DFT results

| crystal | theory | remark | result |
|---|---|---|---|
| La0.5Bi0.5ScO3/KTa0.75Nb0.25O3 on La0.5Bi0.5ScO3(001) | a dielectric-dependent hybrid + spin-orbit coupling | this method failed a lab check: barrier for electrons | band offset CBM(second layer) − CBM(first layer) -1.190 eV |
| Ge/In0.1875Al0.8125As0.75P0.25 on Ge(110) | HSE06 + spin-orbit coupling | this method failed a lab check: barrier for electrons | band offset CBM(second layer) − CBM(first layer) 0.047 eV |
| Si₀.₅₉₃₇₅Ge₀.₄₀₆₂₅/Si₀.₄₆₈₇₅Ge₀.₅₃₁₂₅ interface, pseudomorphic on Si₀.₅Ge₀.₅(001) | HSE06 + spin-orbit coupling | - | band offset CBM(second layer) − CBM(first layer) 0.130 eV; band offset VBM(first layer) − VBM(second layer) -0.089 eV; computed Eg(first layer) 0.924 eV; computed Eg(second layer) 0.965 eV |
| GaAs/GaAs0.875Sb0.125 on GaAs(110) | HSE06 + spin-orbit coupling | - | band offset CBM(second layer) − CBM(first layer) -0.003 eV; band offset VBM(first layer) − VBM(second layer) -0.228 eV; computed Eg(first layer) 1.304 eV; computed Eg(second layer) 1.073 eV |
| GaAs0.1875P0.8125/Al0.25Ga0.75P on GaP(110) | HSE06 + spin-orbit coupling | - | band offset CBM(second layer) − CBM(first layer) -0.118 eV; band offset VBM(first layer) − VBM(second layer) 0.315 eV; computed Eg(first layer) 2.025 eV; computed Eg(second layer) 2.222 eV |
| Si₀.₅₉₃₇₅Ge₀.₃₁₂₅Sn₀.₀₉₃₇₅/Si₀.₁₈₇₅Ge₀.₈₁₂₅ interface, pseudomorphic on Si₀.₁₈₇₅Ge₀.₈₁₂₅(001) | HSE06 + spin-orbit coupling | - | band offset CBM(second layer) − CBM(first layer) 0.278 eV; band offset VBM(first layer) − VBM(second layer) -0.203 eV; computed Eg(first layer) 0.850 eV; computed Eg(second layer) 0.926 eV |
| AgNbO3/K0.5Ag0.5Nb0.5Sb0.5O3 on SrTiO3(001) | a dielectric-dependent hybrid + spin-orbit coupling | this method failed a lab check: barrier for electrons | band offset CBM(second layer) − CBM(first layer) 1.072 eV |
| AgTaO₃/LaGaO₃ interface, pseudomorphic on AgTaO₃(001) | a dielectric-dependent hybrid + spin-orbit coupling | this method failed a lab check: barrier for electrons | band offset CBM(second layer) − CBM(first layer) 1.735 eV |
| In₀.₅Al₀.₅As/In₀.₈₇₅Ga₀.₁₂₅P interface, pseudomorphic on InP(001) | HSE06 + spin-orbit coupling | - | band offset CBM(second layer) − CBM(first layer) -0.212 eV; band offset VBM(first layer) − VBM(second layer) 0.128 eV; computed Eg(first layer) 1.429 eV; computed Eg(second layer) 1.345 eV |
| In₀.₅₆₂₅Al₀.₁₈₇₅Ga₀.₂₅P/Al₀.₉₃₇₅Ga₀.₀₆₂₅As interface, pseudomorphic on GaAs(110) | HSE06 + spin-orbit coupling | - | band offset CBM(second layer) − CBM(first layer) -0.103 eV; band offset VBM(first layer) − VBM(second layer) -0.018 eV; computed Eg(first layer) 2.085 eV; computed Eg(second layer) 1.964 eV |
| AlAs₀.₉₃₇₅P₀.₀₆₂₅/AlAs₀.₅₆₂₅P₀.₄₃₇₅ interface, pseudomorphic on GaAs(001) | HSE06 + spin-orbit coupling | - | band offset CBM(second layer) − CBM(first layer) -0.194 eV; band offset VBM(first layer) − VBM(second layer) 0.121 eV; computed Eg(first layer) 1.987 eV; computed Eg(second layer) 1.914 eV |
| MgSe/Zn₀.₅Cd₀.₅Se interface, pseudomorphic on InP(001) | HSE06 + spin-orbit coupling | - | band offset CBM(second layer) − CBM(first layer) -0.931 eV; band offset VBM(first layer) − VBM(second layer) -0.842 eV; computed Eg(first layer) 3.524 eV; computed Eg(second layer) 1.751 eV |